{"compound": "SiHOC(CH3)(CHC(CH3)(O)) adsorbate on Ir(100)", "method": "rev-vdW-DF2", "Si-H bond length within the adsorbate [Å]": 1.49}